Simulation summary

DFT (r2SCAN) predicts that BaNb7O9 (No. 123) (at 300 K) has a median group velocity of heat-carrying phonons along the direction of lowest thermal conductivity of 2.7 km s⁻¹ and a median heat-carrier lifetime in the least thermally conductive direction of 19 ps.
r2SCAN with spin–orbit coupling predicts that electrons in the conduction band of KNOF2 (No. 62) (remark: The electrons are so heavy that they may hop rather than move in bands, which the calculation assumes) has a 900 K Seebeck coefficient when doped to 1e+18 carriers per cubic centimeter of -841 uV/K, a 900 K Seebeck coefficient when doped to 1e+19 carriers per cubic centimeter of -643 uV/K, a 900 K Seebeck coefficient when doped to 1e+20 carriers per cubic centimeter of -444 uV/K and a 900 K Seebeck coefficient when doped to 1e+21 carriers per cubic centimeter of -246 uV/K.
HSE06 with spin–orbit coupling predicts that electrons in the conduction band of Ga2GeTe (No. 122) has a maximum S²σ/τ at 300 K for abs(S) ≥ 100 μV/K of 14 ×10¹⁰ W/(m K² s) and a maximum S²σ/τ at 600 K for abs(S) ≥ 100 μV/K of 53 ×10¹⁰ W/(m K² s).
r2SCAN with spin–orbit coupling predicts that electrons in the conduction band of PbPdF4 (No. 140) (remark: The undoped crystal's own electrons and holes change the coefficient by 10 μV/K or more up to 10¹⁸ per cm³ at 900 K, and the second set's often at heavier doping and lower temperature too. Those values hang on the gap, and on giving electrons and holes the same relaxation time. r2SCAN usually makes a gap too narrow. HSE06 gives these bands a gap of 2.87 eV) has a 600 K Seebeck coefficient when doped to 1e+18 carriers per cubic centimeter of -618 uV/K, a 600 K Seebeck coefficient when doped to 1e+19 carriers per cubic centimeter of -421 uV/K, a 600 K Seebeck coefficient when doped to 1e+20 carriers per cubic centimeter of -233 uV/K and a 600 K Seebeck coefficient when doped to 1e+21 carriers per cubic centimeter of -101 uV/K.
r2SCAN with spin–orbit coupling predicts that p-type conduction in NbRhGe (No. 62) (remark: The undoped crystal's own electrons and holes change the coefficient by 10 μV/K or more up to 10²¹ per cm³ at 300 K, up to 10²¹ at 600 K and up to 10²¹ at 900 K, and the second set's often at heavier doping and lower temperature too. Those values hang on the overlap, and on giving electrons and holes the same relaxation time. HSE06 gives these bands no gap) has a 600 K Seebeck coefficient when doped to 1e+18 carriers per cubic centimeter of 15 uV/K, a 600 K Seebeck coefficient when doped to 1e+19 carriers per cubic centimeter of 15 uV/K, a 600 K Seebeck coefficient when doped to 1e+20 carriers per cubic centimeter of 17 uV/K and a 600 K Seebeck coefficient when doped to 1e+21 carriers per cubic centimeter of 29 uV/K.
r2SCAN+U predicts that Rb2V3O8 (No. 100) has a dω/dP of the highest-frequency phonon of -1.7 cm-1/GPa, a mode gamma of the highest-energy phonon of -0.05, a lowest mode Grüneisen parameter γi, excluding modes below 50 cm-1 of -0.2 and a K0 of 31 GPa.
DFT (r2SCAN) predicts that LaYMg2Ag4 (No. 166) has a resistivity ρ at 300 K of 38.0 uOhm cm.
r2SCAN with spin–orbit coupling predicts that holes in MgZnSe2 (R3m) has a maximum PF/τ at 300 K of 8.3 ×10¹⁰ W/(m K² s), a maximum PF/τ at 600 K of 25 ×10¹⁰ W/(m K² s) and a maximum PF/τ at 900 K of 49 ×10¹⁰ W/(m K² s).